{"compound": "cubic perovskite CsCaF3", "space_group": "Pm-3m", "method": "GGA-PBEsol", "computed energy gap [eV]": 7.1}